First-principles data

DFT-PBEsol gives the (101̄1) face of rhombohedral KNbO₃ (space group R3̄) (9.1 Å film) an E_surf of 0.4 J m⁻².
r2SCAN+rVV10 gives the (112̄0) face of hexagonal ScMoC₂ (space group P6₃/mmc) (6.2 Å film) an E_surf of 3.0 J m⁻².